According to PBE, ZrTiTa2Ir4Si4 (Pm) (-3% biaxial strain in the (001) plane) has a longest distance from Ti to its first shell of neighbours of 3.078 Å and a strain normal to the (001) plane of 2.620 %. At the PBEsol level, TiRuO4 (P21/c) (at 2.5 GPa) shows a longest distance from Ti to its first shell of neighbours of 2.033 Å and a change in volume of -0.889 %. According to r2SCAN, ordered Hf0.25Zr0.25Ti0.5Si2 (#38) (biaxially strained by -2% in the (001) plane) has a longest distance from Ti to its first shell of neighbours of 2.779 Å and a strain normal to the (001) plane of 1.653 %. According to PBEsol, TiMoP (#31) (biaxially strained by +2.4% in the (001) plane) has a longest distance from Ti to its first shell of neighbours of 2.817 Å and a strain normal to the (001) plane of -1.631 %.